DFT results

With DFT-PBE, we obtain for Ge3SiO8 in P2 (-0.5% biaxial strain in the (001) plane) an effective mass of electrons of 0.25 m0. With DFT-PBE, we obtain for O₉SnSr₃Ti₂ in #164 an effective mass of electrons of 1.05 m0.